Simulation summary

Sc₄MgON₄ [I4/m]; r2SCAN; rigidity modulus 152 GPa; Young's modulus E 364 GPa
OsAlO₄ [P4̄2₁m]; r2SCAN; largest local moment 1.20 μ_B; volume magnetization μ_0M 0.00 T; ferromagnetic stabilization energy relative to the lowest competing magnetic order -233 meV per magnetic atom
ordered Ba₀.₅Sr₀.₅CaSi [Pmn2₁]; SCAN; calculated density 3.19 g/cc
WFe₂Cu₂S₅ [P1̄]; r²SCAN+rVV10; calculated density 5.54 g/cc; formation energy with respect to competing phases 72 meV/atom; E_coh 4.72 eV atom⁻¹; density of states at the Fermi level 0.17 per eV per atom
Mn₂BaSbP [I4mm]; r²SCANh; theoretical band gap 1.02 eV
Cu5MnSe5 [I-4m2]; r²SCAN+rVV10; formation energy -0.27 eV atom⁻¹
LaPdBi2 [P21/m]; r²SCAN+rVV10; net spin moment 0.00 μB/atom
Rh₅CoMg₂B₂ [P4/mbm]; r2SCAN; theoretical band gap 0.00 eV
VScN₂ [Fd3̄m]; r2SCAN; V/N 10.1 Å³/atom
MnOsIrSn [F-43m]; r2SCAN; rigidity modulus 96 GPa; Young's modulus E 252 GPa
Fe2GaAl [Pmmm], (011) surface; r2SCAN; specific surface energy 1.53 J m-2
NbGaCoS₄ [P2₁/m]; r²SCAN+rVV10; largest local moment 2.05 μ_B; volume magnetization μ_0M 0.00 T; absolute DOS spin polarization at E_F 0.00 %; ferromagnetic stabilization energy relative to the lowest competing magnetic order -88 meV per magnetic atom
Mo₂MgSe₇ [P2₁]; r²SCAN+rVV10; V/N 22.5 Å³/atom
Zr₃MnN₅ [C2/m]; r2SCAN; calculated density 6.40 g/cc; formation energy with respect to competing phases 116 meV/atom; E_coh 6.34 eV atom⁻¹; density of states at the Fermi level 0.13 per eV per atom
Ti₃Ca₄Sr₄Ge₅O₂₄ [I4₁/a]; HSE06; theoretical band gap 3.91 eV
gray As [R3̄m]; G₀W₀@HSE06 with spin-orbit coupling; E_inv (G0W0, negative for inverted bands) -2.10 eV; energy margin of the topological classification (G0W0) 0.47 eV; lasting inversion energy from one-shot GW -0.47 eV